AlN(0001) surface with three F atoms per four surface Al atoms, surface Al atom (bonded to F and 3 N; 1.7 Å below the adsorbate-free surface's top heavy atom; one of 3 alike) beside intact adsorbed AlMe3, coverage 1.00 per nm²
functional: r2SCAN ΔSCF on r2SCAN+rVV10 geometries
remark: its lab check passed, but had no case like this; the slab has an unscreened polarization field; the slab's own field lowers the top's lines by roughly 0.55 eV against the substrate's; its calibration, in a metal, may not carry over; a bond of the surface opens
Al 2p3/2 binding energy (referenced to the vacuum level of the adsorbate-free surface, calibrated to one measured line): 79.73 eV

bare a-Al2O3, Al atom (bonded to 3 Cl, and to 2 O of the surface) of intact adsorbed AlCl3, coverage 0.90 per nm²
functional: HSE06 ΔSCF on r2SCAN+rVV10 geometries
remark: its lab check passed, but had no case like this; one small patch, and a learned potential made the glass; partly dissociated, with a bond stretched by over 18%; its calibration, in a metal, may not carry over; a bond of the surface opens
Al 2p3/2 binding energy (referenced to the vacuum level of the adsorbate-free surface, calibrated to one measured line): 81.15 eV

pristine Al(111), surface Al atom (bonded to 2 Al, and to 2 F and N of the adsorbate; 1.4 Å above the adsorbate-free surface's top heavy atom) beside reacted NF3 (split into N (on Al) and 3 × F (on Al)), coverage 0.91 per nm²
functional: PBEsol ΔSCF on r2SCAN+rVV10 geometries
remark: its lab check passed, but had no case like this; other products may be lower
Al 2p3/2 core-level binding energy relative to EF (calibrated against one experimental peak): 73.68 eV
aluminum 2p3/2 core-electron binding energy shift (ΔCEBE) from the same level in the substrate: 1.03 eV